Q: What does AM05 give for a gold-for-palladium substitution in Ca3PdAg2 [#123] (1 in 4)?
A: The DOS near E_F (about ±0.4 eV) is 0.573 states/eV per atom.

Task: estimate the vdW-DF2 result for the (10-11) surface of Na3Bi [#165] (10.3 Å film).
Answer: ionization potential (IP) 3.67 eV

Q: What does r2SCAN+rVV10 give for a neutral missing strontium atom in SrBiAs [#63] (30-atom cell, from the pure elements)?
A: The defect formation enthalpy ΔH_f is 3.84 eV.

Task: estimate the PET-MAD-S 1.6 (machine-learned potential) result for neutral interstitial copper in MgHgZn4Te6 [#8] (36-atom cell, from the pure elements).
Answer: defect formation enthalpy ΔH_f 1.06 eV